Relaxed structures from a DFT study of these cases:
- a Ga dangling bond (backed by three N) with Ge in place of the Ga near the interface of Si3N4 on the polar faces of GaN
- a Ga dangling bond (backed by three N) near the interface of Si3N4 on the polar faces of GaN

They can include metastable forms and reference structures, such as a clean host or a free molecule. Learned potentials proposed many of the starting structures, and made any amorphous part.

A periodic cell (Ga74GeH20N146Si50, charge -2), relaxed in r2SCAN:
291
Lattice="11.4786 0 0 -0.4415 11.4701 0 -0.2932 -0.2245 23.9293" pbc="T T T"
H 7.238 10.294 0.015
N 10.167 1.225 0.421
N 0.039 6.633 0.524
N 9.181 4.406 0.672
N 1.687 0.429 0.82
N 6.988 1.963 0.772
N 3.835 2.714 0.832
N 0.76 3.566 0.826
N 6.132 4.976 0.759
N 3.06 5.775 0.845
N 2.167 8.855 0.822
N 10.539 9.632 0.772
N 4.3 11.088 0.774
N 8.301 7.356 0.916
N 5.263 8.075 0.884
N 7.415 10.401 1.002
Ga 8.734 2.492 1.254
Ga 10.137 7.836 1.347
Ga 9.234 10.972 1.316
Ga 6.531 0.276 1.45
Ga 0.4 1.673 1.355
Ga 5.693 3.165 1.411
Ga 10.946 4.875 1.42
Ga 4.75 6.259 1.418
Ga 1.786 7.027 1.363
Ga 0.839 10.182 1.383
Ga 3.368 0.899 1.457
Ga 2.58 4.089 1.464
Ga 7.849 5.561 1.461
Ga 3.915 9.335 1.49
Ga 6.996 8.613 1.56
N 0.355 1.739 3.328
N 8.789 2.506 3.265
N 10.965 4.829 3.337
N 1.693 7.087 3.344
N 10.104 7.845 3.305
N 9.218 10.937 3.291
N 6.531 0.198 3.397
N 3.471 0.947 3.4
N 5.652 3.258 3.364
N 2.567 4.002 3.402
N 7.871 5.551 3.376
N 4.812 6.314 3.383
N 3.908 9.363 3.405
N 0.814 10.121 3.353
N 6.997 8.613 3.46
Ga 1.677 0.448 3.989
Ga 10.087 1.238 3.988
Ga 7.012 1.996 3.971
Ga 3.898 2.734 4.028
Ga 0.799 3.506 4.001
Ga 9.208 4.266 3.987
Ga 6.102 5.027 4.025
Ga 3.021 5.805 3.991
Ga -0.054 6.599 4.013
Ga 8.351 7.336 4.019
Ga 2.12 8.86 4.021
Ga 10.527 9.646 3.977
Ga 7.456 10.428 4.011
Ga 5.226 8.082 4.061
Ga 4.343 11.155 4.055
N 7.003 1.986 5.94
N 9.214 4.274 5.94
N 10.529 9.645 5.938
N 1.687 0.455 5.958
N 10.092 1.223 5.954
N 3.902 2.743 5.977
N 0.811 3.507 5.957
N 6.113 5.03 5.967
N 3.022 5.801 5.954
N -0.064 6.579 5.961
N 8.339 7.342 5.96
N 5.224 8.095 5.995
N 2.132 8.873 5.97
N 7.451 10.413 5.964
N 4.342 11.157 5.997
Ga 6.556 0.207 6.608
Ga 3.445 0.964 6.617
Ga 0.378 1.728 6.627
Ga 8.763 2.49 6.59
Ga 5.67 3.242 6.602
Ga 2.576 4.019 6.608
Ga 10.979 4.787 6.594
Ga 7.884 5.551 6.571
Ga 4.783 6.3 6.605
Ga 1.71 7.084 6.596
Ga 10.102 7.874 6.6
Ga 7.003 8.624 6.582
Ga 3.893 9.373 6.619
Ga 0.809 10.151 6.623
Ga 9.215 10.911 6.611
N 8.758 2.497 8.548
N 7.875 5.565 8.513
N 1.718 7.087 8.543
N 6.995 8.628 8.53
N 6.539 0.196 8.575
N 3.445 0.967 8.568
N 0.392 1.727 8.605
N 5.659 3.236 8.56
N 2.579 4.014 8.572
N 10.992 4.79 8.553
N 4.786 6.293 8.556
N 10.107 7.9 8.552
N 3.891 9.364 8.565
N 0.822 10.153 8.599
N 9.212 10.911 8.576
Ga 9.204 4.3 9.132
Ga -0.055 6.602 9.14
Ga 8.334 7.355 9.125
Ga 5.233 8.088 9.146
Ga 10.09 1.227 9.198
Ga 6.993 1.979 9.193
Ga 3.89 2.733 9.23
Ga 0.832 3.511 9.246
Ga 6.123 5.018 9.162
Ga 3.013 5.797 9.201
Ga 2.131 8.859 9.226
Ga 7.441 10.4 9.191
Ga 4.306 11.154 9.191
Ga 1.72 0.448 9.29
Ga 10.549 9.677 9.278
N 8.344 7.375 11.047
N 10.074 1.243 11.146
N 9.197 4.34 11.064
N 6.134 4.982 11.12
N -0.056 6.633 11.066
N 5.245 8.055 11.09
N 4.243 11.128 11.135
N 6.996 1.963 11.17
N 3.884 2.709 11.193
N 3.008 5.794 11.153
N 2.149 8.829 11.191
N 7.425 10.4 11.168
N 1.766 0.443 11.275
N 0.831 3.527 11.253
N 10.566 9.743 11.319
Ga 10.963 4.866 11.649
Ga 6.467 0.16 11.715
Ga 8.778 2.561 11.701
Ga 7.867 5.62 11.717
Ga 4.796 6.257 11.705
Ga 10.096 7.903 11.727
Ga 7.002 8.593 11.705
Ga 5.661 3.211 11.771
Ga 1.678 7.048 11.818
Ga 3.929 9.295 11.752
Ga 0.363 1.707 11.855
Ga 2.606 4.043 11.923
Ga 9.138 10.993 11.863
Ga 0.932 10.111 12.007
Ge 3.489 0.963 12.138
H 0.217 1.543 13.399
N 6.109 0.005 13.558
N 8.946 2.947 13.563
N 10.791 5.199 13.592
N 8.079 5.774 13.644
N 5.013 6.106 13.608
N 9.999 7.816 13.634
N 6.986 8.283 13.603
N 2.955 4.28 13.804
N 1.406 7.115 13.75
N 4.061 8.677 13.76
N 5.58 3.139 13.879
N 9.021 0.004 13.968
H -0.013 4.535 14
N 1.575 9.798 13.981
H 6.555 3.391 14.086
Si 9.15 4.57 14.084
Si 8.403 7.417 14.149
H 4.257 9.617 14.138
Si 5.498 7.612 14.197
Si -0.217 6.834 14.263
H 0.449 2.659 14.444
Si 4.56 4.651 14.355
Si 2.386 8.325 14.49
H 9.324 10.967 14.496
Si 5.614 1.338 14.584
Si 6.962 11.177 14.631
Si 8.837 1.71 14.722
N 0.556 3.393 15.153
N 7.256 1.378 15.301
Si 2.178 3.902 15.264
Si 0.9 10.587 15.259
N 1.522 0.796 15.507
N 10.675 10.636 15.685
N 3.368 2.733 15.846
N 9.207 4.325 15.754
N 4.654 0.452 15.902
N 10.101 1.834 15.92
N 5.697 7.641 15.913
N 8.473 7.858 15.86
N 6.585 10.168 15.933
N -0.384 6.786 16.018
N 4.712 4.829 16.089
Si 10.619 3.456 16.172
N 2.805 8.027 16.184
Si -0.098 0.799 16.28
Si 3.023 1.169 16.271
H 9.058 5.119 16.362
N 1.956 5.248 16.4
Si 7.04 8.583 16.442
Si 9.809 7.582 16.898
Si 4.379 7.919 16.906
N 1.294 10.026 16.908
Si 5.267 10.858 16.918
Si 4.54 3.335 16.975
H 6.424 2.054 17.058
Si 3.451 5.388 17.202
Si 0.504 5.749 17.152
Si -0.358 10.195 17.304
N 4.25 9.569 17.534
N 11.078 4.206 17.611
Si 2.513 9.157 17.606
N 5.698 2.356 17.715
H 6.819 6.04 17.831
N 2.597 1.344 17.921
N 10.307 8.911 17.943
N -0.14 0.313 18.004
N 9.402 6.431 18.09
N 4.071 6.688 18.105
N 6.855 0.115 18.172
N 3.5 3.994 18.194
N 7.09 8.761 18.154
H 2.056 0.602 18.337
H 8.746 2.134 18.631
N 0.61 6.742 18.587
Si 7.93 5.986 18.793
Si 2.675 2.722 18.93
Si 7.373 10.356 18.88
Si 10.063 3.881 19.046
Si 5.913 1.27 19.148
N 9.642 2.2 19.108
N 8.356 4.419 19.329
N 2.112 8.84 19.337
Si 10.366 0.683 19.415
Si 10.572 6.507 19.374
N 8.981 10.668 19.497
Si 10.111 9.292 19.645
Si 6.506 8.12 19.722
Si 4.283 6.267 19.826
N 4.977 -0.071 19.945
Si 1.61 7.259 19.942
N 1.301 3.021 19.953
N 3.82 2.291 20.111
N 10.931 4.969 20.069
N 5.431 4.892 20.157
N 7.501 6.853 20.244
N 2.571 5.851 20.268
N 9.901 7.766 20.316
N 4.899 7.915 20.274
N 6.64 9.75 20.315
N 6.404 2.467 20.363
Si 7.119 4.031 20.435
N 2.145 0.313 20.5
Si 1.126 4.643 20.61
N -0.026 9.885 20.596
Si 1.721 10.058 20.582
Si 3.777 0.733 20.793
Si 4.898 3.361 20.752
Si 4.782 9.734 20.803
Si 1.13 1.592 21.045
N 10.992 0.933 21.116
H -0.383 10.703 21.108
N 0.71 7.358 21.548
Si 8.698 7.365 21.472
H 0.172 8.224 21.515
N 3.139 9.873 21.67
Si 7.261 10.096 21.916
N 8.362 0.284 22.132
N 7.365 4.298 22.166
N 0.775 4.822 22.312
N 9.55 6.02 22.349
N 8.204 8.745 22.306
N 4.517 3.631 22.405
N 5.528 10.147 22.396
H 7.57 0.82 22.512
N 4.079 0.935 22.465
Si 9.812 1.247 22.504
N 1.677 2.299 22.523
N 10.123 3.03 22.503
H 5.495 6.107 22.552
Si -0.158 6.234 22.65
Si 8.971 4.39 22.835
Si 5.788 4.714 22.947
Si 3.427 2.401 23.046
Si 0.378 3.346 23.039
Si 4.05 10.825 22.963
H 1.931 8.63 23.729
H 10.181 9.397 23.68
H 7.949 7.283 23.835
H 5.007 7.902 23.794

A periodic cell (Ga74GeH20N146Si50, charge -1, net moment 1 μB), relaxed in r2SCAN:
291
Lattice="11.4786 0 0 -0.4415 11.4701 0 -0.2932 -0.2245 23.9293" pbc="T T T"
H 7.242 10.297 0.019
N 10.164 1.228 0.432
N 0.036 6.631 0.534
N 9.182 4.405 0.679
N 1.686 0.431 0.829
N 6.991 1.964 0.783
N 3.837 2.714 0.836
N 0.761 3.566 0.831
N 6.132 4.979 0.762
N 2.167 8.856 0.826
N 10.539 9.634 0.777
N 4.301 11.09 0.778
N 3.059 5.776 0.854
N 8.302 7.356 0.922
N 5.264 8.077 0.889
N 7.416 10.403 1.007
Ga 8.736 2.496 1.253
Ga 10.136 7.838 1.348
Ga 9.233 10.972 1.317
Ga 6.53 0.275 1.448
Ga 0.402 1.676 1.357
Ga 5.693 3.168 1.41
Ga 10.949 4.875 1.42
Ga 4.751 6.261 1.417
Ga 1.785 7.028 1.365
Ga 0.84 10.182 1.384
Ga 3.369 0.9 1.456
Ga 2.582 4.088 1.465
Ga 7.847 5.561 1.461
Ga 3.916 9.336 1.491
Ga 6.997 8.614 1.56
N 0.355 1.74 3.331
N 8.792 2.505 3.267
N 10.966 4.831 3.338
N 1.693 7.088 3.347
N 10.105 7.846 3.308
N 9.219 10.938 3.294
N 6.532 0.198 3.398
N 3.472 0.948 3.402
N 5.653 3.259 3.366
N 2.568 4.003 3.404
N 7.873 5.55 3.379
N 4.813 6.315 3.384
N 3.908 9.363 3.408
N 0.814 10.122 3.356
N 6.999 8.613 3.462
Ga 1.679 0.449 3.988
Ga 10.089 1.238 3.99
Ga 7.012 1.996 3.966
Ga 3.899 2.735 4.027
Ga 0.801 3.508 4
Ga 9.209 4.267 3.985
Ga 6.101 5.028 4.023
Ga 3.022 5.806 3.988
Ga -0.053 6.601 4.015
Ga 8.351 7.335 4.019
Ga 2.12 8.861 4.021
Ga 10.529 9.646 3.976
Ga 7.456 10.428 4.009
Ga 5.227 8.083 4.06
Ga 4.343 11.156 4.054
N 7.004 1.986 5.937
N 9.213 4.274 5.937
N 10.528 9.646 5.937
N 1.686 0.456 5.957
N 10.092 1.223 5.955
N 3.901 2.743 5.976
N 0.81 3.509 5.956
N 6.113 5.031 5.965
N 3.021 5.803 5.952
N -0.066 6.581 5.962
N 8.34 7.343 5.96
N 5.224 8.095 5.994
N 2.131 8.874 5.97
N 7.451 10.414 5.962
N 4.342 11.158 5.996
Ga 6.556 0.208 6.605
Ga 3.445 0.964 6.615
Ga 0.379 1.729 6.625
Ga 8.762 2.491 6.588
Ga 5.67 3.242 6.599
Ga 2.576 4.02 6.605
Ga 10.979 4.787 6.593
Ga 7.883 5.552 6.568
Ga 4.782 6.3 6.604
Ga 1.711 7.084 6.595
Ga 10.102 7.876 6.601
Ga 7.003 8.625 6.58
Ga 3.893 9.373 6.617
Ga 0.808 10.151 6.622
Ga 9.215 10.911 6.611
N 8.758 2.496 8.544
N 10.991 4.79 8.549
N 7.875 5.564 8.508
N 1.717 7.087 8.54
N 6.994 8.628 8.526
N 6.54 0.195 8.57
N 3.444 0.966 8.564
N 0.391 1.727 8.601
N 5.66 3.235 8.554
N 2.578 4.014 8.567
N 4.786 6.291 8.553
N 10.107 7.902 8.553
N 3.89 9.363 8.56
N 0.819 10.151 8.596
N 9.212 10.91 8.574
Ga 9.203 4.3 9.13
Ga -0.055 6.601 9.139
Ga 8.333 7.354 9.123
Ga 5.232 8.086 9.144
Ga 10.089 1.227 9.196
Ga 6.992 1.979 9.191
Ga 3.89 2.733 9.228
Ga 0.832 3.512 9.244
Ga 6.123 5.016 9.16
Ga 3.012 5.796 9.2
Ga 2.132 8.859 9.224
Ga 7.44 10.4 9.19
Ga 4.305 11.153 9.189
Ga 1.719 0.446 9.286
Ga 10.547 9.679 9.28
N 8.343 7.376 11.043
N 10.071 1.242 11.141
N 9.196 4.34 11.058
N 6.133 4.98 11.116
N 3.006 5.793 11.15
N -0.058 6.634 11.063
N 5.243 8.054 11.085
N 4.244 11.125 11.129
N 6.995 1.962 11.164
N 3.882 2.709 11.187
N 0.828 3.526 11.248
N 2.146 8.828 11.186
N 7.423 10.399 11.164
N 1.759 0.439 11.266
N 10.56 9.745 11.319
Ga 6.465 0.16 11.714
Ga 8.777 2.562 11.699
Ga 10.961 4.866 11.651
Ga 7.867 5.62 11.717
Ga 4.794 6.254 11.706
Ga 10.094 7.901 11.729
Ga 6.999 8.591 11.704
Ga 5.659 3.208 11.771
Ga 1.677 7.046 11.817
Ga 3.928 9.293 11.751
Ga 0.361 1.707 11.852
Ga 2.605 4.042 11.924
Ga 9.131 10.997 11.864
Ga 0.932 10.108 12.007
Ge 3.482 0.959 12.133
H 0.216 1.525 13.394
N 6.111 0.009 13.555
N 8.949 2.947 13.556
N 10.792 5.199 13.588
N 8.08 5.773 13.639
N 5.014 6.104 13.605
N 9.998 7.817 13.632
N 6.986 8.283 13.598
N 1.405 7.116 13.745
N 2.956 4.279 13.801
N 4.059 8.679 13.752
N 9.029 -0.004 13.949
N 5.583 3.134 13.877
H -0.014 4.535 14.001
N 1.566 9.799 13.97
H 6.557 3.39 14.082
Si 9.151 4.57 14.082
Si 8.402 7.417 14.149
H 4.256 9.618 14.134
Si 5.497 7.612 14.196
Si -0.217 6.834 14.264
H 0.451 2.657 14.447
Si 4.56 4.651 14.357
Si 2.383 8.327 14.485
H 9.33 10.963 14.487
Si 5.63 1.339 14.592
Si 6.967 11.17 14.623
Si 8.846 1.708 14.715
N 0.556 3.395 15.15
N 7.269 1.372 15.297
Si 2.179 3.903 15.264
Si 0.897 10.589 15.255
N 1.524 0.797 15.506
N 10.673 10.639 15.683
N 3.369 2.734 15.845
N 9.207 4.324 15.751
N 4.661 0.458 15.899
N 10.105 1.833 15.915
N 5.696 7.643 15.909
N 8.471 7.856 15.858
N 6.59 10.168 15.929
N -0.385 6.786 16.016
N 4.712 4.83 16.089
Si 10.62 3.456 16.172
N 2.805 8.031 16.177
Si -0.096 0.799 16.283
Si 3.025 1.171 16.271
H 9.053 5.115 16.361
N 1.956 5.25 16.398
Si 7.04 8.582 16.443
Si 9.808 7.58 16.898
Si 4.378 7.921 16.903
N 1.291 10.022 16.901
Si 5.271 10.859 16.917
Si 4.54 3.336 16.978
H 6.43 2.06 17.067
Si 3.45 5.389 17.203
Si 0.504 5.749 17.152
Si -0.361 10.193 17.302
N 4.249 9.572 17.529
N 11.078 4.205 17.612
Si 2.512 9.159 17.604
N 5.698 2.358 17.719
H 6.816 6.039 17.835
N 2.599 1.344 17.922
N 10.305 8.91 17.942
N -0.139 0.311 18.006
N 9.401 6.429 18.089
N 4.069 6.691 18.104
N 6.855 0.115 18.172
N 3.498 3.995 18.195
N 7.089 8.761 18.155
H 2.058 0.601 18.336
H 8.747 2.132 18.641
N 0.609 6.742 18.588
Si 7.93 5.985 18.794
Si 2.675 2.722 18.932
Si 7.373 10.355 18.881
Si 10.064 3.88 19.049
N 9.645 2.199 19.114
Si 5.914 1.269 19.151
N 8.357 4.418 19.333
N 2.111 8.842 19.337
Si 10.366 0.681 19.419
Si 10.571 6.506 19.374
N 8.981 10.667 19.501
Si 10.111 9.291 19.646
Si 6.506 8.12 19.722
Si 4.281 6.269 19.826
N 4.978 -0.072 19.949
Si 1.609 7.26 19.943
N 1.301 3.02 19.958
N 3.818 2.292 20.115
N 10.931 4.969 20.073
N 5.431 4.894 20.162
N 7.501 6.854 20.247
N 2.57 5.852 20.27
N 9.901 7.765 20.318
N 4.898 7.916 20.274
N 6.641 9.749 20.317
N 6.403 2.467 20.367
Si 7.118 4.031 20.437
N 2.145 0.313 20.504
Si 1.127 4.645 20.612
N -0.026 9.884 20.598
Si 1.72 10.058 20.584
Si 3.778 0.733 20.795
Si 4.898 3.361 20.754
Si 4.782 9.732 20.805
N 10.991 0.931 21.127
Si 1.131 1.592 21.05
H -0.384 10.699 21.111
Si 8.698 7.366 21.472
H 0.17 8.226 21.519
N 0.709 7.361 21.556
N 3.139 9.873 21.675
Si 7.262 10.093 21.918
N 8.363 0.283 22.14
N 7.365 4.298 22.171
N 0.776 4.824 22.317
N 8.206 8.743 22.314
N 4.517 3.632 22.41
N 9.549 6.021 22.357
N 5.53 10.144 22.402
H 7.567 0.82 22.507
N 4.079 0.935 22.47
Si 9.808 1.252 22.503
N 1.677 2.298 22.531
N 10.122 3.03 22.512
H 5.496 6.112 22.558
Si -0.159 6.234 22.651
Si 8.971 4.391 22.837
Si 5.788 4.716 22.946
Si 3.428 2.402 23.047
Si 0.38 3.347 23.042
Si 4.051 10.824 22.962
H 1.932 8.63 23.733
H 10.177 9.396 23.685
H 7.952 7.283 23.841
H 5.009 7.905 23.798

A periodic cell (Ga74GeH20N146Si50), relaxed in r2SCAN:
291
Lattice="11.4786 0 0 -0.4415 11.4701 0 -0.2932 -0.2245 23.9293" pbc="T T T"
H 7.244 10.3 0.022
N 10.16 1.232 0.444
N 0.033 6.629 0.545
N 9.183 4.405 0.687
N 1.685 0.433 0.839
N 6.993 1.966 0.796
N 3.839 2.715 0.839
N 0.762 3.567 0.837
N 6.131 4.981 0.765
N 2.167 8.857 0.83
N 10.538 9.635 0.783
N 4.302 11.091 0.782
N 3.058 5.777 0.863
N 8.304 7.356 0.928
N 5.265 8.079 0.894
N 7.417 10.404 1.011
Ga 8.737 2.499 1.252
Ga 10.134 7.84 1.348
Ga 9.232 10.973 1.317
Ga 6.529 0.274 1.447
Ga 0.403 1.679 1.359
Ga 5.692 3.172 1.409
Ga 10.95 4.875 1.42
Ga 4.752 6.262 1.415
Ga 1.784 7.029 1.366
Ga 0.841 10.183 1.385
Ga 3.372 0.902 1.455
Ga 2.583 4.087 1.465
Ga 7.845 5.561 1.461
Ga 3.916 9.338 1.491
Ga 6.998 8.615 1.56
N 0.354 1.742 3.336
N 8.795 2.505 3.27
N 10.966 4.833 3.34
N 10.105 7.847 3.311
N 9.219 10.938 3.297
N 6.532 0.197 3.4
N 3.473 0.948 3.404
N 5.654 3.261 3.368
N 2.569 4.003 3.406
N 7.874 5.55 3.381
N 4.814 6.317 3.385
N 1.692 7.09 3.352
N 3.909 9.364 3.41
N 0.814 10.123 3.359
N 7.001 8.613 3.464
Ga 1.68 0.45 3.986
Ga 10.09 1.237 3.992
Ga 7.011 1.996 3.961
Ga 3.9 2.735 4.026
Ga 0.802 3.509 3.998
Ga 9.21 4.268 3.983
Ga 6.101 5.029 4.022
Ga 3.023 5.806 3.985
Ga -0.053 6.602 4.017
Ga 8.35 7.335 4.018
Ga 2.121 8.862 4.021
Ga 10.53 9.647 3.975
Ga 7.455 10.428 4.007
Ga 5.227 8.084 4.059
Ga 4.343 11.157 4.053
N 7.005 1.987 5.933
N 9.213 4.275 5.934
N 3.02 5.804 5.949
N 10.527 9.647 5.936
N 1.685 0.456 5.957
N 10.091 1.223 5.956
N 3.901 2.743 5.975
N 0.808 3.51 5.954
N 6.113 5.032 5.964
N -0.068 6.582 5.963
N 8.341 7.344 5.959
N 5.224 8.096 5.993
N 2.129 8.875 5.97
N 7.452 10.415 5.959
N 4.342 11.158 5.995
Ga 6.556 0.208 6.602
Ga 3.445 0.965 6.613
Ga 0.379 1.731 6.623
Ga 8.761 2.492 6.587
Ga 5.67 3.243 6.596
Ga 2.576 4.021 6.602
Ga 10.979 4.788 6.592
Ga 7.882 5.552 6.566
Ga 4.782 6.3 6.602
Ga 1.711 7.085 6.595
Ga 10.102 7.878 6.602
Ga 7.002 8.625 6.578
Ga 3.893 9.373 6.615
Ga 0.808 10.151 6.62
Ga 9.214 10.911 6.61
N 8.758 2.496 8.54
N 5.661 3.234 8.548
N 10.991 4.79 8.544
N 7.876 5.564 8.503
N 4.787 6.29 8.549
N 1.717 7.086 8.537
N 6.994 8.628 8.522
N 6.541 0.195 8.564
N 3.444 0.965 8.56
N 0.39 1.727 8.596
N 2.578 4.013 8.562
N 10.107 7.905 8.552
N 3.89 9.361 8.556
N 0.817 10.149 8.592
N 9.211 10.909 8.571
Ga 9.203 4.301 9.129
Ga -0.055 6.601 9.139
Ga 8.332 7.354 9.122
Ga 5.231 8.085 9.142
Ga 10.088 1.227 9.194
Ga 6.992 1.979 9.189
Ga 3.891 2.733 9.225
Ga 0.832 3.512 9.242
Ga 6.123 5.014 9.159
Ga 3.013 5.796 9.199
Ga 2.132 8.858 9.223
Ga 7.439 10.399 9.188
Ga 4.306 11.151 9.186
Ga 1.718 0.445 9.283
Ga 10.546 9.682 9.282
N 8.342 7.376 11.038
N 10.069 1.242 11.135
N 9.196 4.34 11.053
N 6.133 4.978 11.112
N 3.005 5.793 11.145
N -0.06 6.634 11.058
N 5.241 8.052 11.079
N 4.245 11.122 11.123
N 6.994 1.961 11.157
N 3.881 2.708 11.182
N 0.826 3.526 11.241
N 2.144 8.828 11.181
N 7.422 10.398 11.158
N 1.753 0.436 11.256
N 10.556 9.745 11.317
Ga 6.463 0.16 11.713
Ga 8.776 2.563 11.697
Ga 10.959 4.866 11.653
Ga 7.866 5.62 11.717
Ga 4.794 6.253 11.706
Ga 10.092 7.898 11.732
Ga 6.996 8.588 11.703
Ga 0.36 1.706 11.85
Ga 5.657 3.206 11.773
Ga 1.676 7.045 11.817
Ga 3.927 9.291 11.751
Ga 2.604 4.042 11.926
Ga 9.125 11 11.865
Ga 0.933 10.105 12.008
Ge 3.477 0.957 12.127
H 0.215 1.509 13.387
N 8.952 2.946 13.55
N 6.112 0.01 13.551
N 10.794 5.198 13.585
N 8.081 5.773 13.634
N 5.015 6.104 13.602
N 9.998 7.818 13.63
N 6.985 8.284 13.594
N 1.404 7.117 13.74
N 4.058 8.682 13.745
N 2.956 4.278 13.798
N 9.036 -0.013 13.931
N 5.585 3.131 13.872
H -0.014 4.533 14.002
N 1.558 9.801 13.96
H 6.559 3.39 14.078
Si 9.152 4.57 14.081
Si 8.402 7.417 14.149
H 4.256 9.619 14.13
Si 5.496 7.612 14.195
Si -0.217 6.833 14.265
Si 4.56 4.651 14.357
H 0.453 2.654 14.451
Si 2.382 8.328 14.482
H 9.335 10.959 14.48
Si 5.641 1.338 14.597
Si 6.972 11.164 14.617
Si 8.853 1.708 14.709
N 0.556 3.397 15.148
N 7.28 1.366 15.292
Si 2.179 3.904 15.264
Si 0.895 10.59 15.253
N 1.525 0.797 15.505
N 9.208 4.322 15.748
N 10.671 10.64 15.681
N 3.371 2.736 15.843
N 4.666 0.461 15.896
N 10.107 1.832 15.91
N 5.695 7.645 15.906
N 8.47 7.853 15.857
N 6.594 10.167 15.927
N -0.385 6.785 16.015
N 4.713 4.83 16.088
Si 10.62 3.456 16.172
N 2.805 8.035 16.171
Si -0.095 0.799 16.285
Si 3.026 1.173 16.27
H 9.046 5.111 16.361
N 1.956 5.251 16.396
Si 7.041 8.581 16.444
Si 9.807 7.579 16.899
Si 4.376 7.922 16.901
N 1.289 10.02 16.896
Si 5.275 10.86 16.916
Si 4.54 3.337 16.98
H 6.435 2.065 17.074
Si 3.45 5.389 17.203
Si 0.504 5.748 17.153
Si -0.362 10.191 17.301
N 4.249 9.574 17.526
N 11.078 4.204 17.614
Si 2.512 9.161 17.603
N 5.699 2.359 17.721
H 6.814 6.038 17.839
N 2.601 1.344 17.922
N 10.304 8.909 17.942
N -0.139 0.31 18.007
N 9.4 6.428 18.09
N 4.067 6.693 18.103
N 6.855 0.115 18.173
N 3.497 3.995 18.197
N 7.088 8.761 18.155
H 2.059 0.6 18.335
N 0.608 6.742 18.59
H 8.746 2.131 18.651
Si 7.929 5.984 18.797
Si 2.675 2.722 18.934
Si 7.374 10.355 18.882
N 9.646 2.198 19.12
Si 10.065 3.879 19.052
Si 5.914 1.268 19.153
N 8.358 4.418 19.338
N 2.111 8.844 19.338
Si 10.366 0.678 19.421
Si 10.569 6.505 19.374
N 8.981 10.666 19.505
Si 10.112 9.289 19.646
Si 6.505 8.119 19.722
Si 4.28 6.27 19.827
Si 1.608 7.262 19.944
N 4.979 -0.073 19.953
N 1.301 3.02 19.964
N 3.818 2.292 20.118
N 10.931 4.97 20.076
N 5.431 4.895 20.168
N 7.501 6.854 20.25
N 2.568 5.853 20.274
N 9.902 7.764 20.32
N 4.897 7.917 20.275
N 6.643 9.748 20.32
N 6.403 2.466 20.372
Si 7.119 4.03 20.439
N 2.144 0.314 20.508
Si 1.128 4.646 20.613
N -0.026 9.883 20.6
Si 1.72 10.058 20.585
Si 3.778 0.734 20.797
Si 4.898 3.361 20.756
Si 4.783 9.73 20.807
N 10.99 0.931 21.137
Si 1.132 1.592 21.055
H -0.386 10.696 21.116
Si 8.697 7.366 21.473
H 0.167 8.227 21.524
N 0.708 7.363 21.565
N 3.139 9.871 21.679
Si 7.263 10.09 21.92
N 8.365 0.281 22.148
N 7.365 4.297 22.177
N 0.776 4.825 22.323
N 8.208 8.742 22.323
N 4.517 3.633 22.414
N 9.549 6.022 22.365
N 5.532 10.142 22.407
H 7.564 0.821 22.5
N 4.079 0.935 22.474
Si 9.804 1.255 22.502
N 1.676 2.296 22.538
N 10.122 3.03 22.521
H 5.496 6.117 22.564
Si -0.16 6.233 22.651
Si 8.97 4.393 22.84
Si 5.787 4.72 22.945
Si 3.429 2.402 23.048
Si 0.382 3.348 23.044
Si 4.052 10.823 22.961
H 1.931 8.629 23.737
H 10.173 9.395 23.691
H 7.956 7.285 23.846
H 5.011 7.908 23.803
